Simulation summary

The (10-10) facet of 2H-SiC [P6_3mc, no. 186] (hydrogen-terminated film, 10.7 Å thick) was studied in PBEsol, where its ionization potential equals 4.95 eV.